Simulation summary

optB88-vdW gives ordered In0.25Ga0.75P0.75Sb0.25 [Pmm2] a DOS near EF (about ±0.2 eV) of 0.018 states/eV per atom.
MACE-MPA-0 (machine-learned potential) predicts that Bi2HfO6Pb [Pmm2] has an average volume per atom of 18 A^3/atom.